V_Mn^× (4-fold site) in Mn7 O12 Y1 (Im-3) (40-atom cell) was studied in r²SCAN (remark: not the ground state), where its average outward displacement of the defect's nearest neighbors equals 0.214 Å and its largest host-atom relaxation distance equals 0.227 Å.
Within r²SCAN, v_Bi^× in Bi1 O1 S2 Te1 (P4/nmm) (40-atom cell) is found to have an average outward displacement of the defect's nearest neighbors of 0.228 Å and a largest host-atom relaxation distance of 0.229 Å.
Within r²SCAN, Se_Pb^× (site 5 of 5) in Mg2 Pb5 S5 Se2 (Cm) (42-atom cell) is found to have an average outward displacement of the defect's nearest neighbors of 0.047 Å and a largest host-atom relaxation distance of 0.471 Å.
Mo_Co^× (site 2 of 2) in Co3 Mo1 Ru4 (Cmm2) (32-atom cell) was studied in PBEsol, where its average outward displacement of the defect's nearest neighbors equals 0.033 Å and its largest host-atom relaxation distance equals 0.051 Å.
Within PBEsol, v_Se^× in Pu1 Se1 (Pm-3m) (32-atom cell) is found to have an average outward displacement of the defect's nearest neighbors of 0.057 Å and a largest host-atom relaxation distance of 0.117 Å.
Within r²SCAN, v_Cl^× in Ag1 Cl1 Cs2 (Cmcm) (40-atom cell) is found to have an average outward displacement of the defect's nearest neighbors of 0.080 Å and a largest host-atom relaxation distance of 0.102 Å.
V_Hf^× (site 1 of 2) in Hf3 N4 Y1 (P63/mmc) (48-atom cell) was studied in r²SCAN, where its average outward displacement of the defect's nearest neighbors equals 0.107 Å and its largest host-atom relaxation distance equals 0.114 Å.
V_Ga^× (site 7 of 8) in As3 Ga8 P2 Sb3 (P3m1) (48-atom cell) was studied in r²SCAN, where its average outward displacement of the defect's nearest neighbors equals 0.015 Å and its largest host-atom relaxation distance equals 0.164 Å.
In_Bi^× (next to 8 Bi and 4 Ca) in Bi5 Ca2 In1 (I4/mmm) (32-atom cell) was studied in r²SCAN, where its average outward displacement of the defect's nearest neighbors equals -0.035 Å and its largest host-atom relaxation distance equals 0.074 Å.
Within HSE06, v_Se^× (site 1 of 7) in Cd6 S1 Se7 Zn2 (P3m1) (48-atom cell) is found to have an average outward displacement of the defect's nearest neighbors of 0.045 Å and a largest host-atom relaxation distance of 0.760 Å.
Within r²SCAN, v_O^× (site 2 of 4) in Cu1 La3 O6 (Cmc21) (40-atom cell) is found to have an average outward displacement of the defect's nearest neighbors of 0.533 Å and a largest host-atom relaxation distance of 0.543 Å.
Within r²SCAN, Te_As^× in As2 Pd7 Te2 Zn1 (I4/mmm) (24-atom cell) is found to have an average outward displacement of the defect's nearest neighbors of 0.108 Å and a largest host-atom relaxation distance of 0.291 Å.
V_Cd^× (site 2 of 3) in Cd3 Hg1 Se3 Te1 (P3m1) (32-atom cell) was studied in r²SCAN, where its average outward displacement of the defect's nearest neighbors equals -0.141 Å and its largest host-atom relaxation distance equals 0.197 Å.
Within r²SCAN, a neutral Mo vacancy (next to 4 Mo and 4 Ta) in TaMo3 (P4/mmm) (32-atom cell) is found to have an average outward displacement of the defect's nearest neighbors of -0.038 Å and a largest host-atom relaxation distance of 0.059 Å.
A neutral Sr-on-Ba antisite in Ba2SrAu6 (P-31m) (27-atom cell) was studied in r²SCAN, where its average outward displacement of the defect's nearest neighbors equals -0.059 Å and its largest host-atom relaxation distance equals 0.093 Å.
Within r²SCAN, Zr_Al^× in Al1 Sc1 Ti1 Zr1 (P4/nmm) (32-atom cell) is found to have an average outward displacement of the defect's nearest neighbors of 0.053 Å and a largest host-atom relaxation distance of 0.099 Å.